{"formula": "MgCu6O7", "sg": "No. 12", "xc": "PBEsol", "formation energy per atom [eV per atom]": -0.82}
{"formula": "Nb7V", "sg": "No. 10", "case": "uniaxial strain ∥ [010]: +2.4%", "xc": "PET-OMAD-S (machine-learned potential)", "mean atomic volume [Å³/atom]": 17.1}
{"formula": "Co2Pt3PdSi3", "sg": "Amm2", "case": "+1.5% uniaxial strain along [100]", "xc": "PBEsol", "distance from Pd to its farthest first-shell neighbor [Å]": 2.383, "mean lateral strain ε_lat [%]": -0.586}
{"formula": "copper gallium oxide", "sg": "No. 99", "experiment": "CuGaO2 (R-3m): density = 6.034 g/cm³ (X-ray)", "xc": "PBE+D3(BJ)", "lattice constant a [Å]": 3.935, "crystallographic density D_x [g/cm³]": 5.569, "mean nearest-neighbour distance [Å]": 1.996}
{"formula": "AlBN2", "sg": "No. 156", "case": "at p = 8 GPa", "xc": "PBE0@PBE", "calculated min. direct gap [eV]": 7.487}
{"formula": "SnSi11", "sg": "No. 8", "xc": "MACE-MPA-0 (machine-learned potential)", "remark": "without LO-TO splitting", "highest-frequency Γ mode without LO–TO splitting [cm⁻¹]": 428}
{"formula": "Co6PtNi", "sg": "No. 187", "case": "uniaxial strain ∥ [11-20]: +2%", "xc": "PBEsol", "mean atomic volume [Å³/atom]": 11.1}
{"formula": "ordered In0.5Ga0.5AlSe3", "sg": "No. 146", "case": "uniaxial strain ∥ [11-20]: +1%", "xc": "PBEsol", "mean lateral strain ε_lat [%]": -0.301}